Calculated properties

HSE06+D3(BJ) run on C14H4Br6N4 (P-1) finished: E_f = 0.06 eV per atom
r²SCAN+SOC run on ZrSc2Ti3Sn3 (Amm2) finished: average volume per atom = 21.2 Å3/atom
HSE06 hybrid DFT run on InPS2Se2 (P1) finished: Debye temperature ΘD from the average sound velocity = 193.6 K
DFT (PBEsol) run on Sc8AsP3S4 (R-3m) finished: B0 = 103 GPa
rev-vdW-DF2 run on Zr2PdS6 (P-1) finished: E_f = -1.19 eV per atom
TPSS run on Mg2Sc2Pt3 (R-3m) (remark: doubtful: it includes the strain energy of another functional's geometry) finished: E_f = -0.94 eV per atom
MS-B86bl run on C6H4Br2O2Se (Pc), at 0.5 GPa (remark: doubtful) finished: CBM effective mass = 1.17 mₑ
PET-OMAD-S (machine-learned potential) run on NbPt (R-3m) finished: average volume per atom = 16.1 Å3/atom
PBEsol+DMFT run on FeInO4 (P2_1/c), at the lattice parameters of RuInO4 finished: largest persistent d-electron local moment in the paramagnet = 3.026 μ_B, maximum instantaneous local moment of a d shell = 3.277 μ_B
r2SCAN meta-GGA run on Mg6Cd2Zn4Te3Se9 (Pm), at the lattice parameters of Mg6Cd2Zn4Te3S9 finished: median photon energy of the optical transitions = 5.925 eV
HLE17 run on CaPdCl6 (R-3m), on the lattice of SrPdCl6 finished: calculated Eg^dir = 0.713 eV
MACE-MPA-0 (machine-learned potential) run on V3HfSSe7 (Cm) (remark: doubtful: it includes the strain energy of another functional's geometry) finished: E_f = -0.86 eV per atom
rMS-RPBEl run on Ir2RhTe8 (P-1) finished: DOS within ~0.4 eV of EF = 0.329 states/eV per atom
r2SCAN meta-GGA run on CsTiSe2 (C2/c), -3% biaxial strain in the (100) plane finished: largest atomic spin magnetic moment = 0.877 μ_B, strain energy = 8.222 meV per atom, mean in-plane stress (negative in compression) = -1.171 GPa
r2SCAN meta-GGA run on Pt2VNiGe2 (P-4m2) finished: magnetic moment = 0.47 μ_B/atom
r2SCAN meta-GGA run on FrKLuAgCl6 (F-43m) finished: CBM effective mass = 0.36 mₑ